Calculations on the complex formed by a Li-for-Ga substitution and H at an interstitial site in beta-gallium sesquioxide in C2/m (on the Ga site with 4 O neighbours at a mean 1.84 Å, net spin 1 μB at charge 0 and 0 μB at charge -1) with HISS (remark: the host also self-traps holes; from an extrapolated curve; such barriers missed their lab check, and real ones can be far lower) yield a height of the crossing point above the initial-state minimum in the configuration coordinate diagram, hole capture at q = -1 of 0.07 eV. With HSE, we obtain for S on O's site next to a vacancy of O in monoclinic HfO2 in P21/c (on the O site with 3 Hf neighbours at a mean 2.08 Å and the O site with 3 Hf neighbours at a mean 2.08 Å, net spin 1 μB at charge +3 and 0 μB at charge +2, in a metastable form at charge +2) (remark: it has rearranged away from the named sites; one charge is never the lowest (negative U); such barriers missed their lab check, and real ones can be far lower) a classical electron trapping barrier from configuration-coordinate potential energy curves, defect charge +3 before capture of 1.76 eV. With r²SCAN, we obtain for a Cu-for-Zn substitution in zinc blende ZnS (net spin 1 μB at charge 0 and 0 μB at charge -1) (remark: from an extrapolated curve; such barriers missed their lab check, and real ones can be far lower) a height of the crossing point above the initial-state minimum in the configuration coordinate diagram, hole capture at q = -1 of 0.43 eV. With HSE, we obtain for a Ge-for-Hf substitution in HfZrO4 (hafnium zirconate) in Pc (net spin 1 μB at charge -1 and 0 μB at charge -2) (remark: one charge is never the lowest (negative U); the host also self-traps holes; such barriers missed their lab check, and real ones can be far lower) a height of the crossing point above the initial-state minimum in the configuration coordinate diagram, hole capture at q = -2 of 1.37 eV and a non-radiative hole-capture barrier by Marcus theory, starting from charge state -2 of 1.07 eV. With HISS, we obtain for vanadium (V, which isn't a vacancy) on Mg's site in MgO in Fm-3m (net spin 2 μB at charge +1 and 3 μB at charge 0) (remark: such barriers missed their lab check, and real ones can be far lower) a classical electron trapping barrier from configuration-coordinate potential energy curves, defect charge +1 before capture of 0.94 eV, an electron capture barrier from Marcus theory (initial charge state +1) of 0.93 eV, a height of the crossing point above the initial-state minimum in the configuration coordinate diagram, hole capture at q = 0 of 1.58 eV and a non-radiative hole-capture barrier by Marcus theory, starting from charge state 0 of 1.43 eV. Calculations on Pb on Al's site in alpha-Al2O3 in R-3c (net spin 0 μB at charge +1 and 1 μB at charge 0) with r²SCAN (remark: such barriers missed their lab check, and real ones can be far lower) yield a classical electron trapping barrier from configuration-coordinate potential energy curves, defect charge +1 before capture of 0.90 eV, an electron capture barrier from Marcus theory (initial charge state +1) of 1.03 eV, a height of the crossing point above the initial-state minimum in the configuration coordinate diagram, hole capture at q = 0 of 0.91 eV and a non-radiative hole-capture barrier by Marcus theory, starting from charge state 0 of 0.61 eV. With HSE, we obtain for the complex formed by an O-site vacancy and H at an interstitial site in α-quartz silicon(IV) oxide (net spin 1 μB at charge 0 and 0 μB at charge -1, in a metastable form at charge 0) (remark: one charge is never the lowest (negative U); one vibration describes it poorly; such barriers missed their lab check, and real ones can be far lower) a classical electron trapping barrier from configuration-coordinate potential energy curves, defect charge 0 before capture of 0.00 eV and an electron capture barrier from Marcus theory (initial charge state 0) of 0.01 eV. With DD-r2SCAN, we obtain for the complex formed by a W-for-In substitution and antisite Zn on the Ga sublattice in InGaZnO4 (indium gallium zinc oxide) in P2/m (with its cations ordered, on the In site with 6 O neighbours at a mean 2.19 Å, net spin 0 μB at charge +2 and 1 μB at charge +1) (remark: such barriers missed their lab check, and real ones can be far lower) a classical electron trapping barrier from configuration-coordinate potential energy curves, defect charge +2 before capture of 0.00 eV, an electron capture barrier from Marcus theory (initial charge state +2) of 0.00 eV, a height of the crossing point above the initial-state minimum in the configuration coordinate diagram, hole capture at q = +1 of 1.36 eV and a non-radiative hole-capture barrier by Marcus theory, starting from charge state +1 of 0.53 eV. Calculations on N on O's site in ZrSiO4 in I41/amd (net spin 0 μB at charge +5 and 1 μB at charge +4, in a metastable form at charge +4) with DD-r2SCAN (remark: it has rearranged away from the named sites; the same atoms are lower as another defect; a lower electronic state was found; an unsure charge correction; one vibration describes it poorly; such barriers missed their lab check, and real ones can be far lower) yield a height of the crossing point above the initial-state minimum in the configuration coordinate diagram, hole capture at q = +4 of 0.77 eV. With DD-r2SCAN, we obtain for the complex formed by a Sc-for-Al substitution and H at an interstitial site in wurtzite aluminium nitride in P6_3mc (net spin 1 μB at charge 0 and 0 μB at charge -1) (remark: one charge is never the lowest (negative U); such barriers missed their lab check, and real ones can be far lower) a classical electron trapping barrier from configuration-coordinate potential energy curves, defect charge 0 before capture of 1.23 eV, an electron capture barrier from Marcus theory (initial charge state 0) of 1.60 eV, a height of the crossing point above the initial-state minimum in the configuration coordinate diagram, hole capture at q = -1 of 0.91 eV and a non-radiative hole-capture barrier by Marcus theory, starting from charge state -1 of 0.32 eV. Calculations on the complex formed by a substitutional Ge impurity and a substitutional Se impurity in c-elemental silicon (net spin 1 μB at charge +1 and 0 μB at charge 0) with HSE (remark: from an extrapolated curve; such barriers missed their lab check, and real ones can be far lower) yield a classical electron trapping barrier from configuration-coordinate potential energy curves, defect charge +1 before capture of 0.82 eV. Calculations on the complex formed by a P-for-Ge substitution and a Ge-site vacancy in zinc blende SiGe (an ordered alloy, net spin 0 μB at charge +1 and 1 μB at charge 0, in a metastable form at charge 0) with r²SCAN (remark: the same atoms are lower as another defect; from an extrapolated curve; such barriers missed their lab check, and real ones can be far lower) yield a classical electron trapping barrier from configuration-coordinate potential energy curves, defect charge +1 before capture of 2.44 eV. Calculations on As on Si's site next to a vacancy of Si in 4H-SiC in P63mc (on the quasi-cubic site of Si and the quasi-cubic site of Si, net spin 2 μB at charge -1 and 1 μB at charge -2) with DD-r2SCAN (remark: the spin is unsure; from an extrapolated curve; such barriers missed their lab check, and real ones can be far lower) yield a classical electron trapping barrier from configuration-coordinate potential energy curves, defect charge -1 before capture of 0.29 eV. With HSE, we obtain for a Co-for-Ti substitution in anatase titanium(IV) oxide (net spin 2 μB at charge +1 and 1 μB at charge 0) (remark: the same atoms are lower as another defect; the carrier changes its orbital on the way; the host also self-traps holes; from an extrapolated curve; such barriers missed their lab check, and real ones can be far lower) a height of the crossing point above the initial-state minimum in the configuration coordinate diagram, hole capture at q = 0 of 0.03 eV and a non-radiative hole-capture barrier by Marcus theory, starting from charge state 0 of 0.02 eV. With HISS, we obtain for a C-for-O substitution in A-lanthanum sesquioxide (net spin 1 μB at charge +3 and 2 μB at charge +2, in a metastable form at charge +3) (remark: one charge is never the lowest (negative U); from an extrapolated curve; such barriers missed their lab check, and real ones can be far lower) a classical electron trapping barrier from configuration-coordinate potential energy curves, defect charge +3 before capture of 1.10 eV. Calculations on Cr on Ga's site in zinc-blende GaSb in F-43m (net spin 3 μB at charge 0 and 4 μB at charge -1) with HISS (remark: may be a broken-symmetry spin state; a real capture probably passes through an excited state; from an extrapolated curve; such barriers missed their lab check, and real ones can be far lower) yield a classical electron trapping barrier from configuration-coordinate potential energy curves, defect charge 0 before capture of 2.08 eV, an electron capture barrier from Marcus theory (initial charge state 0) of 1.78 eV, a height of the crossing point above the initial-state minimum in the configuration coordinate diagram, hole capture at q = -1 of 0.02 eV and a non-radiative hole-capture barrier by Marcus theory, starting from charge state -1 of 0.01 eV. Calculations on a Sn-for-Zr substitution in monoclinic zirconium(IV) oxide (net spin 0 μB at charge 0 and 1 μB at charge -1) with DD-r2SCAN (remark: one charge is never the lowest (negative U); from an extrapolated curve; such barriers missed their lab check, and real ones can be far lower) yield a classical electron trapping barrier from configuration-coordinate potential energy curves, defect charge 0 before capture of 0.00 eV and an electron capture barrier from Marcus theory (initial charge state 0) of 0.02 eV. Calculations on a Mn-for-Ti substitution in tetragonal strontium titanium trioxide (net spin 3 μB at charge 0 and 4 μB at charge -1) with DD-r2SCAN (remark: depends on the cell's size; may include a distortion of the host itself; such barriers missed their lab check, and real ones can be far lower) yield a classical electron trapping barrier from configuration-coordinate potential energy curves, defect charge 0 before capture of 0.00 eV, an electron capture barrier from Marcus theory (initial charge state 0) of 0.00 eV, a height of the crossing point above the initial-state minimum in the configuration coordinate diagram, hole capture at q = -1 of 0.29 eV and a non-radiative hole-capture barrier by Marcus theory, starting from charge state -1 of 0.18 eV. With HSE, we obtain for an Au-for-In substitution in bixbyite diindium trioxide (on the In site with 6 O neighbours at a mean 2.19 Å, net spin 1 μB at charge +1 and 0 μB at charge 0, in a metastable form at charge +1) (remark: one charge is never the lowest (negative U); such barriers missed their lab check, and real ones can be far lower) a classical electron trapping barrier from configuration-coordinate potential energy curves, defect charge +1 before capture of 0.04 eV and an electron capture barrier from Marcus theory (initial charge state +1) of 0.08 eV. Calculations on a Cl-for-O substitution in cuprite red copper oxide (net spin 1 μB at charge 0 and 0 μB at charge -1, in a metastable form at charge -1) with r²SCAN (remark: it has rearranged away from the named sites; one charge is never the lowest (negative U); such barriers missed their lab check, and real ones can be far lower) yield a classical electron trapping barrier from configuration-coordinate potential energy curves, defect charge 0 before capture of 0.00 eV, an electron capture barrier from Marcus theory (initial charge state 0) of 0.00 eV and a non-radiative hole-capture barrier by Marcus theory, starting from charge state -1 of 0.43 eV. With r²SCAN, we obtain for a vanadium-for-Ga substitution in 3C-gallium monophosphide (net spin 2 μB at charge 0 and 3 μB at charge -1) (remark: from an extrapolated curve; such barriers missed their lab check, and real ones can be far lower) a classical electron trapping barrier from configuration-coordinate potential energy curves, defect charge 0 before capture of 0.10 eV and a height of the crossing point above the initial-state minimum in the configuration coordinate diagram, hole capture at q = -1 of 2.49 eV. With HISS, we obtain for the complex formed by an Al-for-Si substitution and antisite Si on the N sublattice in beta-trisilicon tetranitride in P6_3/m (on the N site with 3 Si neighbours at a mean 1.73 Å, net spin 1 μB at charge +3 and 0 μB at charge +2, in a metastable form at charge +2) (remark: one charge is never the lowest (negative U); such barriers missed their lab check, and real ones can be far lower) a height of the crossing point above the initial-state minimum in the configuration coordinate diagram, hole capture at q = +2 of 0.00 eV and a non-radiative hole-capture barrier by Marcus theory, starting from charge state +2 of 0.01 eV. With HISS, we obtain for a Sb-for-Zn substitution in zincite (zinc monoxide) (net spin 0 μB at charge +3 and 1 μB at charge +2, in a metastable form at charge +2) (remark: one charge is never the lowest (negative U); from an extrapolated curve; such barriers missed their lab check, and real ones can be far lower) a classical electron trapping barrier from configuration-coordinate potential energy curves, defect charge +3 before capture of 0.00 eV, an electron capture barrier from Marcus theory (initial charge state +3) of 0.00 eV and a non-radiative hole-capture barrier by Marcus theory, starting from charge state +2 of 0.50 eV. Calculations on Ca on Ga's site next to Mn on Ga's site in wurtzite GaN in P63mc (net spin 2 μB at charge +1 and 3 μB at charge 0) with DD-r2SCAN (remark: from an extrapolated curve; such barriers missed their lab check, and real ones can be far lower) yield a classical electron trapping barrier from configuration-coordinate potential energy curves, defect charge +1 before capture of 1.12 eV.